Computed values

[DFT (r2SCAN)] InSrGeH in P3m1, No. 156, neutral point defect Vac_In, 36-atom simulation cell, with respect to the elemental phases (remark: doubtful): formation energy = 2.52 eV
[MACE-MPA-0+D3(BJ) (machine-learned potential)] ordered Hg₀.₃₇₅Zn₀.₆₂₅S in Pm, No. 6, neutral point defect Vac_Hg (site 1 of 3), 32-atom simulation cell, with respect to the elemental phases: formation energy = 1.99 eV
[DFT (r2SCAN)] KNiRhCl6 in P312, neutral Rh interstitial, 27-atom cell, from the pure elements (remark: doubtful): formation energy = 2.95 eV
[r2SCAN+rVV10] Co₃Ti₅ in P6₃/mcm, No. 193, neutral point defect Tiᵢ, supercell size: 32 atoms, chemical potential limit: Co-rich: formation energy = 1.81 eV
[r2SCAN+rVV10] MoW₂Se₂Te₄ in P3m1, No. 156, neutral point defect Vac_Te (site 4 of 4), 36-atom simulation cell, with respect to the elemental phases: formation energy = 2.46 eV
[DFT (PBEsol)] Ga₄Rh₂Mg in P4₂/mnm, No. 136, neutral point defect Vac_Rh, 28-atom simulation cell, with respect to the elemental phases: formation energy = 2.11 eV
[hybrid DFT (HSE06)] WMo8Pt3 in P2/m, neutral Pt vacancy (next to 12 Mo), 24-atom cell, from the pure elements (remark: doubtful: it includes the strain energy of another functional's geometry): formation energy = 4.47 eV
[hybrid DFT (HSE06)] Ga₃In₂ScN₆ in Cm, No. 8, neutral point defect In_Ga (site 1 of 3), 36-atom simulation cell, with respect to the elemental phases (remark: doubtful: it includes the strain energy of another functional's geometry): formation energy = 1.21 eV
[hybrid DFT (HSE06)] TiMo3Te8 in P-6m2, neutral Te vacancy (site 1 of 4), 36-atom cell, from the pure elements (remark: doubtful: it includes the strain energy of another functional's geometry): formation energy = 2.49 eV
[MACE-MPA-0 (machine-learned potential)] GaIn₂As₃ in Pm, No. 6, neutral point defect Vac_In (site 2 of 4), 24-atom simulation cell, with respect to the elemental phases: formation energy = 2.16 eV
[DFT (r2SCAN)] Sn₂CoZr₆ in P6̄2m, No. 189, neutral point defect Vac_Zr (13-fold site), 27-atom simulation cell, with respect to the elemental phases: formation energy = 2.58 eV
[r2SCAN+D3(BJ)] SnMgO₂ in Aem2, No. 39, neutral point defect Vac_Mg, 32-atom simulation cell, with respect to the elemental phases: formation energy = 4.73 eV
[MS-PBEl] NbWS3Se in P3m1, neutral Se vacancy (site 1 of 2), 48-atom cell, from the pure elements (remark: doubtful: it includes the strain energy of another functional's geometry): formation energy = 2.93 eV
[PET-OMat-S (machine-learned potential)] Al₂Cu₅V in Pmmm, No. 47, neutral point defect Va_V, 32-atom simulation cell, with respect to the elemental phases: formation energy = 0.27 eV
[hybrid DFT (HSE06)] AlNbZrC in P6̄m2, No. 187, neutral point defect Hᵢ, 32-atom simulation cell, with respect to the elemental phases (remark: doubtful: it includes the strain energy of another functional's geometry): formation energy = -0.22 eV
[vdW-DF3-opt2] Hf6PdIn2 in P-62m, neutral Hf-on-In antisite, 27-atom cell, from the pure elements (remark: doubtful: it includes the strain energy of another functional's geometry): formation energy = 0.53 eV
[PBEsol+D3] ordered Ba₀.₇₅Ca₀.₂₅F₂ in I4/mmm, No. 139, neutral point defect Ca_Ba (site 1 of 2), 24-atom simulation cell, with respect to the elemental phases: formation energy = 0.37 eV
[DFT (r2SCAN)] In₃AgLa₂ in P3m1, No. 156, neutral point defect Vac_La (site 2 of 2), 36-atom simulation cell, with respect to the elemental phases: formation energy = 3.00 eV
[DFT (PBEsol)] Ti3NbN in Pm-3m, neutral Nb interstitial, 35-atom cell, from the pure elements: formation energy = 4.71 eV
[MS-PBEl] AuPt₃La₄ in Pmm2, No. 25, neutral point defect Au_Pt (site 3 of 3), 32-atom simulation cell, with respect to the elemental phases (remark: doubtful: it includes the strain energy of another functional's geometry): formation energy = 0.39 eV
[hybrid DFT (HSE06)] Ti₂Ca₂BaH₁₄ in I4/mmm, No. 139, neutral point defect Vac_H (2-fold site), 38-atom simulation cell, with respect to the elemental phases: formation energy = 0.58 eV
[PET-MAD-S 1.6 (machine-learned potential)] Sn₄Au₃Ba₂As in P4̄m2, No. 115, neutral point defect As_Sn (site 3 of 3), 30-atom simulation cell, with respect to the elemental phases: formation energy = 0.18 eV
[DFT (PBEsol)] NaAu3HfTe4 in P-43m, neutral Au vacancy, 36-atom cell, from the pure elements: formation energy = 0.72 eV
[r2SCAN-L] SnLa₂CaN in P4/mmm, No. 123, neutral point defect Vac_Sn, 30-atom simulation cell, with respect to the elemental phases (remark: doubtful: it includes the strain energy of another functional's geometry): formation energy = 4.11 eV
[DFT (r2SCAN)] La8GeSe7 in I4/mmm, neutral H interstitial, 32-atom cell, from the pure elements: formation energy = -0.09 eV
[r2SCAN+rVV10] Cd3InAlO6 in R3m, neutral O vacancy (site 3 of 6), 33-atom cell, from the pure elements: formation energy = 2.72 eV
[DFT (PBEsol)] Sn₂Ag₆Sr in P4/mmm, No. 123, neutral point defect Vac_Sn, 36-atom simulation cell, with respect to the elemental phases: formation energy = 1.48 eV
[hybrid DFT (HSE06)] ZnNiFe₂N in P4/mmm, No. 123, neutral point defect Ni_Zn, 30-atom simulation cell, with respect to the elemental phases (remark: doubtful: it includes the strain energy of another functional's geometry): formation energy = 0.10 eV
[DFT (r2SCAN)] Li₃NaCs₂As₂ in Pm, No. 6, neutral point defect Vac_Li (next to 3 As, 1 Li and 2 Na), 32-atom simulation cell, with respect to the elemental phases: formation energy = 1.21 eV
[DFT (PBEsol)] AgAuCa₆ in I4/mmm, No. 139, neutral point defect Hᵢ, 32-atom simulation cell, with respect to the elemental phases (remark: doubtful: it relaxed to a cell whose proportions differ from the given one's by over 8%): formation energy = -0.73 eV
[WC] Ga₃Pt₄La₂Si in C222, No. 21, neutral point defect Vac_Pt (site 3 of 3), 30-atom simulation cell, with respect to the elemental phases (remark: doubtful: it includes the strain energy of another functional's geometry): formation energy = 2.73 eV
[hybrid DFT (HSE06)] NiRb₃O₂ in P4₁2₁2, No. 92, neutral point defect Vac_Rb (12-fold site), 24-atom simulation cell, with respect to the elemental phases (remark: doubtful: it includes the strain energy of another functional's geometry): formation energy = 0.69 eV